Calculated properties

When Cr2O3F [Amm2] is calculated with r²SCAN (remark: the magnetic order is undecided), the net spin moment is 0.83 Bohr magnetons per atom. We ran r²SCAN on Li3Pd4Be16Si [P-43m] and found that its net spin moment is 0.00 Bohr magnetons per atom. We ran r²SCAN on Ti2Fe2Ir2ZnSi [P4mm] and found that its net spin moment is 0.00 Bohr magnetons per atom. We ran r²SCAN on PdBr2 [P21/c] and found that its net spin moment is 0.00 Bohr magnetons per atom. We ran r2SCAN+U on Ba10HgPtV6O24 [P-3] and found that its net spin moment is 0.00 Bohr magnetons per atom. We ran r2SCAN+rVV10 on Mg3Se4 [P-421m] and found that its net spin moment is 0.00 Bohr magnetons per atom. We ran r²SCAN on KLiTlFeF6 [F-43m] and found that its net spin moment is 0.00 Bohr magnetons per atom. When ZnAs2 [C2221] is calculated with r²SCAN, the net spin moment is 0.00 Bohr magnetons per atom. When Zn3V2O8 [Cmce] is calculated with r²SCAN, the net spin moment is 0.00 Bohr magnetons per atom. We ran r2SCAN+rVV10 on LiAg3Te [P4/nmm] and found that its net spin moment is 0.00 Bohr magnetons per atom. We ran r2SCAN+U on MgCo2MnO6 [R3] and found that its net spin moment is 0.30 Bohr magnetons per atom. When orthorhombic BeSiN2 is calculated with r²SCAN, the net spin moment is 0.00 Bohr magnetons per atom. When Ag2Bi2WO7 [Cc] is calculated with optB86b-vdW, the net spin moment is 0.00 Bohr magnetons per atom. We ran r²SCAN on Ba4CaTiNb2O12 [Fd-3m] and found that its net spin moment is 0.00 Bohr magnetons per atom. When FePdP [P-62m] is calculated with r²SCAN, the net spin moment is 0.35 Bohr magnetons per atom. We ran r2SCAN+rVV10 on ScSnS3 [R-3] and found that its net spin moment is 0.00 Bohr magnetons per atom. When GaP [R3m] is calculated with r²SCAN, the net spin moment is 0.00 Bohr magnetons per atom. When K2LiAsO4 [P212121] is calculated with PBEsol, the net spin moment is 0.00 Bohr magnetons per atom. When Zr2Co2SnTe [I-42d] is calculated with r2SCAN+rVV10, the net spin moment is 0.00 Bohr magnetons per atom. When MgPd3In4 [Im-3m] is calculated with r2SCAN+rVV10, the net spin moment is 0.00 Bohr magnetons per atom. We ran r2SCAN+U on Ag2Zn2Fe(PO4)3 [C2/c] and found that its net spin moment is 0.00 Bohr magnetons per atom. We ran r²SCAN on La6IrO12 [R-3] and found that its net spin moment is 0.00 Bohr magnetons per atom. When ZnGa2P2S [Cmc21] is calculated with r²SCAN, the net spin moment is 0.00 Bohr magnetons per atom. We ran r2SCAN+rVV10 on Cs3BiTe3 [P213] and found that its net spin moment is 0.00 Bohr magnetons per atom. We ran r²SCAN on LuWC2 [R-3m] and found that its net spin moment is 0.00 Bohr magnetons per atom. When ScHfIrPtSb2 [R3m] is calculated with r2SCAN+rVV10, the net spin moment is 0.00 Bohr magnetons per atom. When HoNbO3 [Pma2] is calculated with r2SCAN+U (remark: 4f moments left out), the net spin moment is 0.00 Bohr magnetons per atom. We ran r²SCAN on TiMnFeAl [F-43m] and found that its net spin moment is 1.02 Bohr magnetons per atom. We ran r²SCAN on CuMgHg2GaTe5 [C2] and found that its net spin moment is 0.00 Bohr magnetons per atom. When LiNi7O8 [Cmmm] is calculated with r²SCAN (remark: the magnetic order is undecided), the net spin moment is 0.06 Bohr magnetons per atom. We ran HSE06 on LiCuAs2 [Pna21] and found that its net spin moment is 0.00 Bohr magnetons per atom. When NOF3 [P63mc] is calculated with r2SCAN+rVV10, the net spin moment is 0.00 Bohr magnetons per atom.